Computed values

At the DFT-r2SCAN level, PbZrO₃ (PZO) [Imma, #74] shows a density of 8.13 g/cm³, an energy above competing phases of 47 meV/atom and a cohesive energy of 6.10 eV/atom. As measured, PbZrO3 (Pbam) has a density of 8.3 g/cm³.
At the DFT-r2SCAN level, CaHf₂N₄Y [R3̄m, #166] shows a density of 8.72 g/cm³, an energy above competing phases of -9 meV/atom and a states at Fermi level of 0.15 per eV per atom.
According to DFT-r2SCAN, Sr4Bi2Te [I-42d] has a density of 5.75 g/cm³, an energy above competing phases of -16 meV/atom and a cohesive energy of 3.40 eV/atom.
According to DFT-r2SCAN, CaC₂ (calcium carbide) [I4/mmm, #139] has a density of 2.23 g/cm³, an energy above competing phases of 94 meV/atom and a cohesive energy of 5.91 eV/atom. In the lab, it shows a density of 2.222 g/cm³.
According to r²SCAN+rVV10, InAs (indium arsenide) [Pbam, #55] has a density of 5.48 g/cm³, an energy above competing phases of 45 meV/atom and a cohesive energy of 3.17 eV/atom. In experiments on InAs (sphalerite, F-43m), the density is 5.66 g/cm³. In experiments on InAs (zinc blende, F-43m), the cohesive energy is 2.85 eV per atom.
According to r²SCAN+rVV10, ordered Mg₀.₅Hg₀.₅SnP₂ [I4̄, #82] has a density of 4.88 g/cm³, an energy above competing phases of 43 meV/atom and a cohesive energy of 3.16 eV/atom.
At the DFT-r2SCAN level, As₃CuGeSi₃ [R3m, #160] shows a density of 4.44 g/cm³, an energy above competing phases of 92 meV/atom, a cohesive energy of 3.81 eV/atom and a states at Fermi level of 0.02 per eV per atom.
At the DFT-r2SCAN level, C₂Cl₂Ti₃ [R3̄m, #166] shows a density of 3.96 g/cm³, an energy above competing phases of -4 meV/atom, a cohesive energy of 5.98 eV/atom and a states at Fermi level of 0.30 per eV per atom.
At the r²SCAN+U level, K2TiW3O12 [Pn-3m] shows a density of 6.28 g/cm³ and an energy above competing phases of 80 meV/atom.
At the r²SCAN+rVV10 level, As₂PdSe₅Tl₂ [P1̄, #2] shows a density of 6.43 g/cm³ and a cohesive energy of 3.14 eV/atom.
According to r²SCAN+U, CuMg₅O₆ [C2, #5] has a density of 4.16 g/cm³ and an energy above competing phases of 17 meV/atom.
According to r²SCAN+rVV10, Cl₆K₂Th [C2/c, #15] has a density of 3.56 g/cm³, an energy above competing phases of -43 meV/atom and a cohesive energy of 4.27 eV/atom.